Computed values

cubic diamond (C), point defect Cl_C by DD-RSH-CAM → emission width at 300 K (electron capture at charge +1) 0.56 eV
HfZrO4 (P-1), Au on Hf's site, an ordered alloy by HSE06 (remark: a charge may not be stable) → emission width at 300 K (hole capture at charge -2) 0.73 eV
monoclinic InAl7N8 (Cm, No. 8), point defect Zn_In, an ordered alloy by DD-RSH-CAM (remark: a charge may not be stable; a lower state may be missing; this method missed its lab check on levels) → emission width at 300 K (electron capture at charge 0) 0.60 eV
ScAl7N8 (Cm), interstitial Ni, an ordered alloy by HSE06 (remark: a lower state may be missing; this method missed its lab check on levels) → emission width at 300 K (hole capture at charge 0) 0.61 eV
monoclinic HfO2 (P21/c), interstitial Cr by DD-RSH-CAM (remark: a lower state may be missing; this method missed its lab check on levels) → emission width at 300 K (electron capture at charge +3) 0.83 eV
rutile (TiO2), point defect Cr_i by DD-RSH-CAM (remark: a lower state may be missing; this method missed its lab check on levels) → emission width at 300 K (electron capture at charge +4) 0.72 eV
zincblende GeSi, point defect O_Ge by HSE06 (remark: a less sure level) → emission width at 300 K (hole capture at charge -1) 0.25 eV
rhombohedral BaTiO3, point defect C_Ba by HSE06 (remark: not converged with the cell's size) → emission width at 300 K (hole capture at charge +1) 0.71 eV